At the PBEsol level, Ge2 N4 Si1 (Cc) (+2.4% shear strain between [100] and [010]) (remark: doubtful) shows a harmonic mean of the directional hole effective masses of 1.411 m_e. At the PBEsol level, a sheet of SnMgO2 shows a harmonic mean of the directional hole effective masses of 1.580 m_e. At the GLLB-SC level, arsenolite (arsenic trioxide) (Fd-3m) (remark: doubtful) shows a harmonic mean of the directional hole effective masses of 3.695 m_e. According to PBEsol, K1 La1 O6 Ti2 (Pmm2) (remark: doubtful) has a harmonic mean of the directional hole effective masses of 1.186 m_e. At the r2SCAN level, ordered Ba0.5Ca0.5HfO3 (I-42m) shows a harmonic mean of the directional hole effective masses of 1.271 m_e. At the PBEsol level, Cd1 Cs2 I6 Sn1 (P4/m) (+1.5% biaxial strain in the (100) plane) shows a harmonic mean of the directional hole effective masses of 0.336 m_e. According to PBEsol, ordered Ga0.6Al0.4As0.4Sb0.6 (Imm2) (remark: doubtful: the gap is so narrow that the bands may be inverted) has a harmonic mean of the directional hole effective masses of 0.069 m_e. At the PBE level, scandium tantalate (P-4m2) (at 10 GPa) shows a harmonic mean of the directional hole effective masses of 1.089 m_e. According to optB88-vdW, MgZnO2 (P-4m2) (-1.2% biaxial strain in the (001) plane) has a harmonic mean of the directional hole effective masses of 0.792 m_e, an E_strain of 0.951 meV atom⁻¹ and an average of the two in-plane principal stresses (tension taken as positive) of -1.050 GPa. According to r2SCAN, InGaAlAs3 (P3m1) has a harmonic mean of the directional hole effective masses of 0.140 m_e. At the PBEsol level, ordered Cd0.8Zn0.2Se (I-4m2) (+1.6% uniaxial strain along [001], other dimensions held) shows a harmonic mean of the directional hole effective masses of 0.138 m_e, an E_strain of 1.098 meV atom⁻¹ and a uniaxial stress (tension positive) of 1.082 GPa. At the PBE level, ordered Cd0.2Zn0.8S (I-4m2) shows a harmonic mean of the directional hole effective masses of 0.361 m_e.